{"formula": "CuRu4Ta2Ge", "sg": "P4/mmm", "xc": "DFT-r2SCAN", "bulk modulus [GPa]": 263}
{"formula": "V2Mo2O11", "sg": "Pmn21", "xc": "r²SCAN+U", "bulk modulus [GPa]": 86}
{"formula": "LuIn2S4", "sg": "Imma", "xc": "r²SCAN+rVV10", "bulk modulus [GPa]": 64}
{"formula": "BiAsO3", "sg": "P2_1", "xc": "r²SCAN+D4", "bulk modulus [GPa]": 28}
{"formula": "GaTaOs2", "sg": "Fm-3m", "xc": "DFT-PBEsol", "bulk modulus [GPa]": 293}
{"formula": "ordered InSb0.75As0.25", "sg": "P-43m", "xc": "r²SCAN+rVV10", "bulk modulus [GPa]": 49}
{"formula": "Pt2CoFe", "sg": "P4/mmm", "xc": "DFT-r2SCAN", "bulk modulus [GPa]": 223}
{"formula": "SrNd2B15H2", "sg": "I4/mmm", "xc": "DFT-r2SCAN", "bulk modulus [GPa]": 127}